[HSE06 hybrid DFT] LiPtIn₂ in Fm3̄m, r2SCAN structure: mean Fermi velocity = 14.1 ×10⁵ m/s
[r²SCAN on r²SCAN+rVV10 geometries] a proton bound to N at the 180° domain wall on (21-30) in wurtzite GaN, an IDB* with a kink every 2½ cells, whose step moves those kinks, charge +1, one defect per 87 Å² of wall (remark: not checked against measurements; uncorrected for its images' field, which can attract the wall): binding energy to the wall (positive if they attract) = 0.550 eV, size of its energy difference between the two domains = 0.000 eV
[harmonic transition-state theory on r²SCAN+rVV10//rev-vdW-DF2] SiCH₃* + H* → Si* + CH₄* on IrSi(011) (Si termination, cell with b < a < c) (remark: the same calculation in rev-vdW-DF2 missed its lab check on barriers): log10 of the forward rate constant in s⁻¹ (200 °C, per site at unit coverages) = -8.7, log10 of the forward rate constant in s⁻¹ (300 °C, per site at unit coverages) = -5.0, log10 of the forward rate constant in s⁻¹ (400 °C, per site at unit coverages) = -2.4, log10 of the backward rate constant in s⁻¹ (300 °C, per site at unit coverages) = -1.6
[B2GP-PLYP-D3(BJ)//ωB97X-D3(BJ)] the gas-phase dissociative ionization e⁻ + Te(NH2)(NEtMe) → Te(NH2) + NEtMe⁺ (rearranged) + 2 e⁻ (remark: not checked against measurements): thermochemical threshold energy at 0 K = 7.02 eV
[transition-state theory with Eckart tunneling on r²SCAN-D4//ωB97X-D3(BJ)] gas-phase reaction Si(OCH3)3(CH2CH2CH3) + cyclo[CH2SiH2CH2SiH2] → Si(OCH3)2(CH2CH2CH3)(CH2SiH2CH2SiH2OCH3), second reactant: a molecular model of a carbosilane ring of two Si; surface modeled: a low-k organosilicate (remark: not checked against measurements): log10 of the rate constant in cm³ molecule⁻¹ s⁻¹ (100 °C, high-pressure limit) = -38.1, log10 of the rate constant in cm³ molecule⁻¹ s⁻¹ (200 °C, high-pressure limit) = -33.6, log10 of the rate constant in cm³ molecule⁻¹ s⁻¹ (300 °C, high-pressure limit) = -30.6, log10 of the rate constant in cm³ molecule⁻¹ s⁻¹ (400 °C, high-pressure limit) = -28.5
[r²SCAN+rVV10] halite-type Al₀.₈₃Sc₀.₁₇N with yttrium replacing 12.5% of the host cations, stress-free, one quasi-random Al34Sc8Y6N48 cell: effective coordination number of N = 5.4, mean bond length of N = 2.093 Å
[r²SCAN + dilute-defect thermodynamics] CuAl₂ in I4/mcm, Vac_Al center (remark: this method missed its lab check on diffusion in compounds): effective (Arrhenius) formation energy at 300 °C (stoichiometric crystal) = 1.22 eV, effective (Arrhenius) formation energy at 300 °C (0.2 at.% excess Al) = 1.45 eV, effective (Arrhenius) formation energy at 300 °C (0.2 at.% excess Cu) = 0.99 eV
[HSE06 on r²SCAN+rVV10 geometries] polar orthorhombic (Pca21) Hf₀.₅Zr₀.₅O₂ with Ni on 6.25% of the cation sites and compensating vacancies on 3.12% of the O sites, stress-free, one quasi-random Hf15Zr15Ni2O62 cell, uniform polarization reversal with oxygen crossing the cation planes, through Pbcm: computed band gap (at the transition state) = 4.13 eV
[r²SCAN + spin-orbit coupling + Boltzmann transport] ZrSi2-type LuGe₂ (remark: the same calculation in r2SCAN missed its lab check): phonon-limited resistivity at 295 K (along a) = 22.6 μΩ cm, phonon-limited resistivity at 295 K (along b) = 47.1 μΩ cm, phonon-limited resistivity at 295 K (along c) = 16.7 μΩ cm, phonon-limited resistivity at 295 K (averaged over directions) = 23.9 μΩ cm
[r²SCAN on r²SCAN+rVV10 geometries] β-Si₃N₄ (0001) facet functionalized with NH₂ at 6.0/nm² and NH at 6.0/nm², C atom (in a molecule with no bond to the surface; bonded to 2 O and C) of intact adsorbed acetic acid, coverage 0.67 per nm² (remark: less sure, as electrons probably drifted into a level that the hole pulls down): Bader charge of C (with the core hole, counting its charge) = 0.47 e, adsorbate's gain of Bader electrons with the core hole (which overstates the charge transfer) = 0.15
[HSE06 hybrid DFT] polar orthorhombic HfO₂ in Pca2₁, N_O-Vac_O, charge 0, spin 1/2, on the O site with 3 Hf at a mean 2.10 Å and the O site with 4 Hf at a mean 2.18 Å, about C1 symmetry, nucleus: N with 4 Hf at 2.07 to 2.21 Å, part of the defect, 4.47 Å from the atom with the most spin (remark: the electron may be partly the host's own): principal ¹⁴N hyperfine value (smallest in size) = 2.59 MHz, principal ¹⁴N hyperfine value (middle in size) = 2.65 MHz, principal ¹⁴N hyperfine value (largest in size) = 8.38 MHz, core-polarization part of the isotropic ¹⁴N hyperfine coupling = -1.54 MHz
[HSE06 on r²SCAN+rVV10 geometries] polar orthorhombic Pca2₁ Hf₀.₅Zr₀.₅O₂ with Si on an Hf site paired with a vacant O site at the 180° domain wall on (010), with the tetragonal pattern kept and the polar layers in register, cations ordered in planes that alternate along c, charge 0, defect at (0, 0, 0) and (0.25, -0.25, 0.25) of the non-polar parent's cell, 3-fold O site, one defect per 53 Å² of wall (remark: not checked against measurements; the defect partly reverses its neighbours; the wall slides freely from some places): binding energy to the wall (positive if they attract) = 0.667 eV
[r²SCAN on r²SCAN+rVV10 geometries] unsupported (111) nanosheet comprising 5 cationic layers of orthorhombic Pca21-ZrO₂, polar axis c, with 4 H2O taken up on each face per 46 Å² cell (remark: not checked against measurements): energy of the crystal that it was cut from relative to the bulk monoclinic (P21/c) phase = 50.0 meV per cation
[vdW-DF2] COS/W(110), clean surface, coverage 0.88 per nm², reacted: split into CO (on W) and S (on W), 1 S-C bond opened (remark: the same calculation in r2SCAN+rVV10 missed its lab check; other products may be lower): reactive adsorption energy from the gas (negative if exothermic) = -3.77 eV
[CCSD(T)//ωB97X-D3(BJ)] reaction SiF₂Br₂(g) → SiFBr₂(g) + F(g) (remark: not checked against measurements): bond dissociation energy at 0 K = 6.68 eV
[HSE06 hybrid DFT] intralayer W interstitial in freestanding monolayer 2H-WS₂ under 4% biaxial tensile strain (remark: not checked against measurements): formation energy when neutral (from bcc W) = 4.40 eV, formation energy when neutral (W-rich) = 4.40 eV, formation energy when neutral (S-rich) = 6.98 eV